According to DFT (LDA), NaAgGa₂S₄ [I4̄2m] (remark: doubtful: it includes the strain energy of another functional's geometry) has a ΔEf of -0.8 eV/atom.

At the DFT-PBEsol level, Hf₅ZrO₃ [R3] shows a ΔEf of -1.8 eV/atom.

At the hybrid DFT (HSE06) level, CsBaP [P4/nmm] shows a ΔEf of -0.7 eV/atom.

At the hybrid DFT (HSE06) level, PbSe2 [Fm-3m] (remark: doubtful: it includes the strain energy of another functional's geometry) shows a ΔEf of 0.3 eV/atom.